First-principles data

compound & space group & system & functional & result \\
\hline
CoNi2Si6 & Immm & -2.4% biaxial strain in the (001) plane & MACE-MPA-0 (machine-learned potential) & E_strain 15.08 meV/atom; mean in-plane stress σ_∥ (positive = tensile) -7.968 GPa \\
monoclinic Pb2SiSe4 & P2_1/c, No. 14 & +0.75% (001) biaxial strain & PET-OMAD-S (machine-learned potential) & E_strain 0.268 meV/atom; mean in-plane stress σ_∥ (positive = tensile) 0.213 GPa \\
trigonal GeSiCSn & P3m1, No. 156 & -2.4% [11-20] uniaxial strain, lateral dimensions fixed & PET-OMat-S (machine-learned potential) & E_strain 5.748 meV/atom; σ_uniaxial (tensile > 0) -4.111 GPa \\
trigonal ScAl2N3 & P3m1, No. 156 & +2% (0001) biaxial strain & AM05 & E_strain 10.66 meV/atom; mean in-plane stress σ_∥ (positive = tensile) 6.935 GPa \\
WMoSe4 & Pmma & +0.5% biaxial strain in the (001) plane & r2SCAN+D3(BJ) & E_strain 0.401 meV/atom; mean in-plane stress σ_∥ (positive = tensile) 0.614 GPa \\
rhombohedral ordered InGa0.5Al0.5O3 & R3, No. 146 & +2.4% (0001) biaxial strain & SevenNet-l3i5 (machine-learned potential) & E_strain 14.88 meV/atom; mean in-plane stress σ_∥ (positive = tensile) 8.615 GPa \\
trigonal ordered Mg0.25Zn0.75O & P3m1, No. 156 & +3% (0001) biaxial strain, out-of-plane dimension fixed & PET-MAD-S 1.6 (machine-learned potential) & E_strain 20.39 meV/atom; mean in-plane stress σ_∥ (positive = tensile) 8.680 GPa \\
trigonal RbAu3Se2 & P-3m1, No. 164 & +1.5% [0001] uniaxial strain, lateral dimensions fixed & PBE & E_strain 0.146 meV/atom; σ_uniaxial (tensile > 0) 0.133 GPa \\
3R graphite (C) & - & -1% (0001) biaxial strain & GFN1-xTB (tight binding) & E_strain 8.265 meV/atom; mean in-plane stress σ_∥ (positive = tensile) -15.83 GPa \\
InAlO3 & R3m & +1.6% uniaxial strain along [0001] & PBE & E_strain 1.970 meV/atom; σ_uniaxial (tensile > 0) 3.713 GPa \\
tetragonal ordered Mg0.8Zn0.2O & I4/m, No. 87 & +2% (001) biaxial strain, out-of-plane dimension fixed & PET-OMAD-S (machine-learned potential) & E_strain 8.385 meV/atom; mean in-plane stress σ_∥ (positive = tensile) 6.611 GPa \\
monoclinic NiAl5 & C2/m, No. 12 & +1.5% (001) biaxial strain & PET-OMat-S (machine-learned potential) & E_strain 2.057 meV/atom; mean in-plane stress σ_∥ (positive = tensile) 1.443 GPa \\
rock-salt AlAs & Fm-3m, No. 225 & -3% (001) biaxial strain & GFN1-xTB (tight binding) & E_strain 23.91 meV/atom; mean in-plane stress σ_∥ (positive = tensile) -8.524 GPa \\
monoclinic TaNbO5 & Pm, No. 6 & -1% axial strain in the [100] direction & PET-MAD-S 1.6 (machine-learned potential) & E_strain 0.839 meV/atom; σ_uniaxial (tensile > 0) -1.978 GPa \\
orthorhombic Fe2CoNi & Pmm2, No. 25 & [001]–[010] shear strain: +3.6% & SevenNet-0 (machine-learned potential) & E_strain 0.949 meV/atom; shear stress component 0.706 GPa \\
monoclinic CoPt3GeSi3 & Pm, No. 6 & -1.5% axial strain in the [100] direction & PET-OMat-S (machine-learned potential) & E_strain 1.622 meV/atom; σ_uniaxial (tensile > 0) -2.486 GPa \\
hcp Ru & P63/mmc & +1.5% biaxial strain in the (10-10) plane, other dimensions held & EAM (force field) & E_strain 5.980 meV/atom; mean in-plane stress σ_∥ (positive = tensile) 3.869 GPa \\
zinc-blende GaAs & - & -0.75% (001) biaxial strain & PET-OMat-S (machine-learned potential) & E_strain 0.928 meV/atom; mean in-plane stress σ_∥ (positive = tensile) -0.809 GPa \\
orthorhombic ordered Hf0.5Zr0.5O2 & Pmmn, No. 59 & -2% (001) biaxial strain & PET-MAD-S 1.6 (machine-learned potential) & E_strain 16.90 meV/atom; mean in-plane stress σ_∥ (positive = tensile) -12.41 GPa \\
Ga4P3As & Cm & -1.5% uniaxial strain along [010] & PET-OMAD-S (machine-learned potential) & E_strain 1.662 meV/atom; σ_uniaxial (tensile > 0) -1.745 GPa \\
rock-salt HfN & Fm-3m, No. 225 & -1.6% (001) biaxial strain & PET-OMat-S (machine-learned potential) & E_strain 11.49 meV/atom; mean in-plane stress σ_∥ (positive = tensile) -10.33 GPa \\
RbPb2I5 & I4/mcm & +1.5% biaxial strain in the (110) plane & PBE+D3(BJ) & E_strain 1.724 meV/atom; mean in-plane stress σ_∥ (positive = tensile) 0.496 GPa \\
tetragonal ordered CdS0.5Se0.5 & P-4m2, No. 115 & +2% [100] uniaxial strain, lateral dimensions fixed & PBEsol+D3 & E_strain 2.811 meV/atom; σ_uniaxial (tensile > 0) 1.699 GPa \\
trigonal Au2Cu & P-3m1, No. 164 & -0.75% (0001) biaxial strain & EAM (force field) & E_strain 1.352 meV/atom; mean in-plane stress σ_∥ (positive = tensile) -1.981 GPa \\